Calculations on the reaction O-H* + Hf(MeCp)2Me(OMe) → O-Hf(MeCp)2Me* + MeOH (Hf(MeCp)2Me(OMe) = methoxo(methyl)bis(methylcyclopentadienyl)hafnium) at a full inhibitor layer of butylphosphonic acid (bound by BuPO3H2 + OH* → PC4H10O3* + H2O; 3.4 per nm²) on OH-terminated amorphous SiO2 (4.1 OH nm⁻²) (10 Pa gas pressure, 1.45 nm² cell) with transition-state theory on optB88-vdW//r²SCAN+rVV10 (remark: not checked against measurements; a higher saddle may lie on the way; a spectator ligand has slipped on or left its metal; an unconfirmed saddle; one patch of a glass that a learned potential made; the separated products may be too high; the slab has a lower form; with estimated vibrations) yield a log10 of the net turnover frequency in s⁻¹ at 150 °C, neglecting competing reactions of -30.0, a log10 of the net turnover frequency in s⁻¹ at 250 °C, neglecting competing reactions of -25.2 and a log10 of the net turnover frequency in s⁻¹ at 350 °C, neglecting competing reactions of -21.9.